First-principles data

Q: What does HSE06 give for ordered Ta0.5Nb0.5Mo (F-43m)?
A: The computed energy band gap is 0.0 eV.

Q: What does MACE-MPA-0 (machine-learned potential) give for Pt2SnPb (P-6m2)?
A: The highest zone-center phonon frequency of the computed cell is 161.3 cm⁻¹ and the energy relative to the composition-weighted average of PtSn and PtPb in their P63/mmc forms is 8.790 meV/atom.

Task: estimate the r²SCAN result for ordered K0.5Na0.5MgSi2O5F (C2/m) (-1.5% uniaxial strain along [100]) (remark: without LO-TO splitting).
Answer: maximum zone-center phonon frequency (no LO-TO splitting) 1152 cm⁻¹

Q: What does SCAN+rVV10 give for CsBaCO3F (P-6m2)?
A: The cell volume per atom is 19 Å^3/atom.